At the scalar-relativistic r2SCAN level, a neutral P atom interacting with a neutral Cs atom in vacuum (zero of energy at infinitely separated atoms, lowest electronic state obtained) (remark: not checked against measurements) shows an interaction potential at an internuclear distance of 0.6 Å of 888.4 eV, an interaction potential at an internuclear distance of 0.7 Å of 538.7 eV, an interaction potential at an internuclear distance of 0.8 Å of 342.6 eV, an interaction potential at an internuclear distance of 0.9 Å of 230.5 eV, an interaction potential at an internuclear distance of 1 Å of 161.2 eV and an interaction potential at an internuclear distance of 1.1 Å of 111.9 eV.
At the scalar-relativistic LDA level, a neutral Re atom interacting with a neutral Bi atom in vacuum (zero of energy at infinitely separated atoms, lowest electronic state obtained) (remark: not checked against measurements; lacks spin-orbit coupling, which matters here) shows an interaction potential at an internuclear distance of 2 Å of 0.507 eV, an interaction potential at an internuclear distance of 2.2 Å of -2.546 eV and an interaction potential at an internuclear distance of 2.4 Å of -3.288 eV.
At the scalar-relativistic LDA level, a neutral Br atom interacting with a neutral Rh atom in vacuum (zero of energy at infinitely separated atoms, lowest electronic state obtained) (remark: not checked against measurements) shows an interaction potential at an internuclear distance of 1.5 Å of 12.39 eV, an interaction potential at an internuclear distance of 1.6 Å of 5.758 eV, an interaction potential at an internuclear distance of 1.8 Å of -1.057 eV, an interaction potential at an internuclear distance of 2 Å of -3.527 eV and an interaction potential at an internuclear distance of 2.2 Å of -4.159 eV.
According to scalar-relativistic r2SCAN, a neutral In atom interacting with a neutral Hf atom in vacuum (zero of energy at infinitely separated atoms, lowest electronic state obtained) (remark: not checked against measurements; lacks spin-orbit coupling, which matters here) has an interaction potential at an internuclear distance of 1.1 Å of 168.7 eV, an interaction potential at an internuclear distance of 1.2 Å of 110.9 eV, an interaction potential at an internuclear distance of 1.3 Å of 73.66 eV, an interaction potential at an internuclear distance of 1.4 Å of 49.39 eV, an interaction potential at an internuclear distance of 1.5 Å of 33.29 eV and an interaction potential at an internuclear distance of 1.6 Å of 22.37 eV.
According to scalar-relativistic Hartree-Fock, an isolated pair of neutral C and Mg atoms (lowest electronic state found, relative to the separate atoms) (remark: not checked against measurements) has an interaction potential at an internuclear distance of 1.3 Å of 8.459 eV, an interaction potential at an internuclear distance of 1.4 Å of 4.865 eV, an interaction potential at an internuclear distance of 1.5 Å of 2.395 eV, an interaction potential at an internuclear distance of 1.6 Å of 0.754 eV, an interaction potential at an internuclear distance of 1.8 Å of -0.925 eV and an interaction potential at an internuclear distance of 2 Å of -1.412 eV.
According to scalar-relativistic r2SCAN, an isolated pair of neutral Pt and Bi atoms (lowest electronic state found, relative to the separate atoms) (remark: not checked against measurements) has an interaction potential at an internuclear distance of 1 Å of 398.3 eV and an interaction potential at an internuclear distance of 1.1 Å of 255.1 eV.
At the scalar-relativistic Hartree-Fock level, an isolated pair of neutral N and W atoms (lowest electronic state found, relative to the separate atoms) (remark: not checked against measurements) shows an interaction potential at an internuclear distance of 0.2 Å of 8163.8 eV, an interaction potential at an internuclear distance of 0.25 Å of 4985.1 eV, an interaction potential at an internuclear distance of 0.3 Å of 3247.0 eV, an interaction potential at an internuclear distance of 0.35 Å of 2180.9 eV, an interaction potential at an internuclear distance of 0.4 Å of 1503.1 eV and an interaction potential at an internuclear distance of 0.45 Å of 1066.2 eV.
According to scalar-relativistic Hartree-Fock, an isolated pair of neutral N and Hf atoms (lowest electronic state found, relative to the separate atoms) (remark: not checked against measurements; lacks spin-orbit coupling, which matters here) has an interaction potential at an internuclear distance of 1.4 Å of 2.220 eV and an interaction potential at an internuclear distance of 1.5 Å of -0.019 eV.
According to scalar-relativistic r2SCAN, a neutral S atom interacting with a neutral Sr atom in vacuum (zero of energy at infinitely separated atoms, lowest electronic state obtained) (remark: not checked against measurements) has an interaction potential at an internuclear distance of 1.1 Å of 80.81 eV, an interaction potential at an internuclear distance of 1.2 Å of 53.22 eV, an interaction potential at an internuclear distance of 1.3 Å of 35.33 eV, an interaction potential at an internuclear distance of 1.4 Å of 23.57 eV, an interaction potential at an internuclear distance of 1.5 Å of 15.41 eV and an interaction potential at an internuclear distance of 1.6 Å of 9.754 eV.
According to scalar-relativistic CCSD(T), a neutral F atom interacting with a neutral Co atom in vacuum (zero of energy at infinitely separated atoms, lowest electronic state obtained) (remark: not checked against measurements; less sure, as one determinant describes the pair poorly) has an interaction potential at an internuclear distance of 1.5 Å of -2.907 eV.
According to scalar-relativistic r2SCAN, a neutral He atom interacting with a neutral Xe atom in vacuum (zero of energy at infinitely separated atoms, lowest electronic state obtained) (remark: this method missed its lab check on noble gases' repulsion below 80 eV) has an interaction potential at an internuclear distance of 0.1 Å of 7222.6 eV, an interaction potential at an internuclear distance of 0.125 Å of 5005.2 eV, an interaction potential at an internuclear distance of 0.15 Å of 3669.4 eV, an interaction potential at an internuclear distance of 0.2 Å of 2196.7 eV, an interaction potential at an internuclear distance of 0.25 Å of 1411.6 eV and an interaction potential at an internuclear distance of 0.3 Å of 945.6 eV.
At the scalar-relativistic r2SCAN level, a neutral H atom interacting with a neutral Pb atom in vacuum (zero of energy at infinitely separated atoms, lowest electronic state obtained) (remark: not checked against measurements) shows an interaction potential at an internuclear distance of 0.07 Å of 8794.4 eV, an interaction potential at an internuclear distance of 0.1 Å of 5002.4 eV, an interaction potential at an internuclear distance of 0.125 Å of 3410.5 eV, an interaction potential at an internuclear distance of 0.15 Å of 2428.7 eV, an interaction potential at an internuclear distance of 0.2 Å of 1353.3 eV and an interaction potential at an internuclear distance of 0.25 Å of 837.6 eV.
According to scalar-relativistic r2SCAN, a neutral C atom interacting with a neutral O atom in vacuum (zero of energy at infinitely separated atoms, lowest electronic state obtained) (remark: not checked against measurements) has an interaction potential at an internuclear distance of 0.6 Å of 63.05 eV, an interaction potential at an internuclear distance of 0.7 Å of 24.06 eV, an interaction potential at an internuclear distance of 0.8 Å of 4.114 eV, an interaction potential at an internuclear distance of 0.9 Å of -5.574 eV and an interaction potential at an internuclear distance of 1 Å of -9.766 eV.
According to scalar-relativistic ωB97M-V, an isolated pair of neutral I and Hf atoms (lowest electronic state found, relative to the separate atoms) (remark: not checked against measurements) has an interaction potential at an internuclear distance of 0.9 Å of 462.7 eV and an interaction potential at an internuclear distance of 1 Å of 298.5 eV.
According to scalar-relativistic Hartree-Fock, a neutral Mg atom interacting with a neutral W atom in vacuum (zero of energy at infinitely separated atoms, lowest electronic state obtained) (remark: not checked against measurements; lacks spin-orbit coupling, which matters here) has an interaction potential at an internuclear distance of 1.5 Å of 17.74 eV, an interaction potential at an internuclear distance of 1.6 Å of 12.75 eV, an interaction potential at an internuclear distance of 1.8 Å of 6.703 eV, an interaction potential at an internuclear distance of 2 Å of 3.475 eV, an interaction potential at an internuclear distance of 2.2 Å of 1.710 eV and an interaction potential at an internuclear distance of 2.4 Å of 0.752 eV.
According to scalar-relativistic Hartree-Fock, a neutral B atom interacting with a neutral Pb atom in vacuum (zero of energy at infinitely separated atoms, lowest electronic state obtained) (remark: not checked against measurements; lacks spin-orbit coupling, which matters here) has an interaction potential at an internuclear distance of 1.4 Å of 11.54 eV, an interaction potential at an internuclear distance of 1.5 Å of 7.441 eV, an interaction potential at an internuclear distance of 1.6 Å of 4.520 eV, an interaction potential at an internuclear distance of 1.8 Å of 0.704 eV and an interaction potential at an internuclear distance of 2 Å of -0.818 eV.
According to scalar-relativistic PBE0, a neutral Ge atom interacting with a neutral Ba atom in vacuum (zero of energy at infinitely separated atoms, lowest electronic state obtained) (remark: not checked against measurements) has an interaction potential at an internuclear distance of 0.7 Å of 846.4 eV, an interaction potential at an internuclear distance of 0.8 Å of 511.4 eV, an interaction potential at an internuclear distance of 0.9 Å of 316.2 eV, an interaction potential at an internuclear distance of 1 Å of 203.7 eV, an interaction potential at an internuclear distance of 1.1 Å of 135.8 eV and an interaction potential at an internuclear distance of 1.2 Å of 92.11 eV.
At the scalar-relativistic Hartree-Fock level, a neutral F atom interacting with a neutral V atom in vacuum (zero of energy at infinitely separated atoms, lowest electronic state obtained) (remark: not checked against measurements) shows an interaction potential at an internuclear distance of 0.4 Å of 902.7 eV, an interaction potential at an internuclear distance of 0.45 Å of 654.5 eV, an interaction potential at an internuclear distance of 0.5 Å of 471.4 eV, an interaction potential at an internuclear distance of 0.6 Å of 248.0 eV, an interaction potential at an internuclear distance of 0.7 Å of 137.3 eV and an interaction potential at an internuclear distance of 0.8 Å of 80.32 eV.
According to scalar-relativistic LDA, a neutral He atom interacting with a neutral Ge atom in vacuum (zero of energy at infinitely separated atoms, lowest electronic state obtained) (remark: not checked against measurements) has an interaction potential at an internuclear distance of 2.2 Å of -0.077 eV and an interaction potential at an internuclear distance of 2.4 Å of -0.086 eV.
According to scalar-relativistic LDA, a neutral Xe atom interacting with a neutral Ta atom in vacuum (zero of energy at infinitely separated atoms, lowest electronic state obtained) (remark: not checked against measurements; lacks spin-orbit coupling, which matters here) has an interaction potential at an internuclear distance of 1.2 Å of 135.7 eV, an interaction potential at an internuclear distance of 1.3 Å of 92.37 eV, an interaction potential at an internuclear distance of 1.4 Å of 63.08 eV, an interaction potential at an internuclear distance of 1.5 Å of 42.81 eV, an interaction potential at an internuclear distance of 1.6 Å of 28.94 eV and an interaction potential at an internuclear distance of 1.8 Å of 13.11 eV.
According to scalar-relativistic Hartree-Fock, a neutral Cl atom interacting with a neutral Re atom in vacuum (zero of energy at infinitely separated atoms, lowest electronic state obtained) (remark: not checked against measurements) has an interaction potential at an internuclear distance of 0.7 Å of 571.3 eV, an interaction potential at an internuclear distance of 0.8 Å of 350.3 eV and an interaction potential at an internuclear distance of 0.9 Å of 217.3 eV.
According to scalar-relativistic PBE0, a neutral Ar atom interacting with a neutral Sb atom in vacuum (zero of energy at infinitely separated atoms, lowest electronic state obtained) (remark: not checked against measurements) has an interaction potential at an internuclear distance of 3.25 Å of 0.158 eV, an interaction potential at an internuclear distance of 3.5 Å of 0.068 eV and an interaction potential at an internuclear distance of 3.75 Å of 0.026 eV.
According to scalar-relativistic PBE0, an isolated pair of neutral Ba and Lu atoms (lowest electronic state found, relative to the separate atoms) (remark: not checked against measurements) has an interaction potential at an internuclear distance of 0.9 Å of 468.4 eV, an interaction potential at an internuclear distance of 1 Å of 301.1 eV, an interaction potential at an internuclear distance of 1.1 Å of 197.2 eV, an interaction potential at an internuclear distance of 1.2 Å of 132.0 eV, an interaction potential at an internuclear distance of 1.3 Å of 89.49 eV and an interaction potential at an internuclear distance of 1.4 Å of 61.06 eV.
At the scalar-relativistic Hartree-Fock level, a neutral Rb atom interacting with a neutral W atom in vacuum (zero of energy at infinitely separated atoms, lowest electronic state obtained) (remark: not checked against measurements) shows an interaction potential at an internuclear distance of 0.8 Å of 579.7 eV, an interaction potential at an internuclear distance of 0.9 Å of 364.1 eV and an interaction potential at an internuclear distance of 1 Å of 234.2 eV.
At the scalar-relativistic LDA level, an isolated pair of neutral Mn and Pb atoms (lowest electronic state found, relative to the separate atoms) (remark: not checked against measurements) shows an interaction potential at an internuclear distance of 0.35 Å of 7408.0 eV, an interaction potential at an internuclear distance of 0.4 Å of 5052.1 eV, an interaction potential at an internuclear distance of 0.45 Å of 3570.5 eV, an interaction potential at an internuclear distance of 0.5 Å of 2589.6 eV, an interaction potential at an internuclear distance of 0.6 Å of 1403.1 eV and an interaction potential at an internuclear distance of 0.7 Å of 786.4 eV.
According to scalar-relativistic MP2, an isolated pair of neutral V and As atoms (lowest electronic state found, relative to the separate atoms) (remark: not checked against measurements) has an interaction potential at an internuclear distance of 0.6 Å of 695.9 eV, an interaction potential at an internuclear distance of 0.7 Å of 418.6 eV, an interaction potential at an internuclear distance of 0.8 Å of 263.0 eV, an interaction potential at an internuclear distance of 0.9 Å of 165.9 eV, an interaction potential at an internuclear distance of 1 Å of 104.4 eV and an interaction potential at an internuclear distance of 1.1 Å of 66.87 eV.
At the scalar-relativistic MP2 level, a neutral C atom interacting with a neutral Kr atom in vacuum (zero of energy at infinitely separated atoms, lowest electronic state obtained) (remark: not checked against measurements) shows an interaction potential at an internuclear distance of 0.125 Å of 10187.4 eV, an interaction potential at an internuclear distance of 0.15 Å of 7341.4 eV, an interaction potential at an internuclear distance of 0.2 Å of 4224.0 eV, an interaction potential at an internuclear distance of 0.25 Å of 2712.0 eV, an interaction potential at an internuclear distance of 0.3 Å of 1861.3 eV and an interaction potential at an internuclear distance of 0.35 Å of 1289.5 eV.
According to scalar-relativistic LDA, an isolated pair of neutral Ar and Au atoms (lowest electronic state found, relative to the separate atoms) (remark: not checked against measurements) has an interaction potential at an internuclear distance of 2.2 Å of 0.401 eV, an interaction potential at an internuclear distance of 2.4 Å of 0.022 eV, an interaction potential at an internuclear distance of 2.6 Å of -0.108 eV, an interaction potential at an internuclear distance of 2.8 Å of -0.141 eV and an interaction potential at an internuclear distance of 3 Å of -0.136 eV.
At the scalar-relativistic r2SCAN level, a neutral H atom interacting with a neutral Ca atom in vacuum (zero of energy at infinitely separated atoms, lowest electronic state obtained) (remark: not checked against measurements) shows an interaction potential at an internuclear distance of 1.2 Å of 2.341 eV, an interaction potential at an internuclear distance of 1.3 Å of 0.838 eV, an interaction potential at an internuclear distance of 1.4 Å of -0.255 eV and an interaction potential at an internuclear distance of 1.5 Å of -1.030 eV.
At the scalar-relativistic CCSD(T) level, a neutral Mg atom interacting with a neutral Tl atom in vacuum (zero of energy at infinitely separated atoms, lowest electronic state obtained) (remark: not checked against measurements; lacks spin-orbit coupling, which matters here) shows an interaction potential at an internuclear distance of 0.9 Å of 200.7 eV, an interaction potential at an internuclear distance of 1 Å of 129.0 eV, an interaction potential at an internuclear distance of 1.1 Å of 83.30 eV, an interaction potential at an internuclear distance of 1.2 Å of 54.77 eV, an interaction potential at an internuclear distance of 1.3 Å of 36.77 eV and an interaction potential at an internuclear distance of 1.4 Å of 25.17 eV.
According to scalar-relativistic Hartree-Fock, a neutral S atom interacting with a neutral Ta atom in vacuum (zero of energy at infinitely separated atoms, lowest electronic state obtained) (remark: not checked against measurements; lacks spin-orbit coupling, which matters here) has an interaction potential at an internuclear distance of 0.9 Å of 203.9 eV, an interaction potential at an internuclear distance of 1 Å of 129.6 eV, an interaction potential at an internuclear distance of 1.1 Å of 83.36 eV, an interaction potential at an internuclear distance of 1.2 Å of 54.04 eV, an interaction potential at an internuclear distance of 1.3 Å of 35.31 eV and an interaction potential at an internuclear distance of 1.4 Å of 21.89 eV.
According to scalar-relativistic CCSD(T), a neutral Xe atom interacting with a neutral Bi atom in vacuum (zero of energy at infinitely separated atoms, lowest electronic state obtained) (remark: not checked against measurements) has an interaction potential at an internuclear distance of 0.8 Å of 997.8 eV, an interaction potential at an internuclear distance of 0.9 Å of 633.7 eV, an interaction potential at an internuclear distance of 1 Å of 407.5 eV and an interaction potential at an internuclear distance of 1.1 Å of 267.2 eV.